Computed values

compound	space group	functional	atomic volume [Å³ per atom]
PtCuAl	P-3m1	PBEsol	14
ordered AlP0.8As0.2	No. 44	GFN1-xTB (tight binding)	21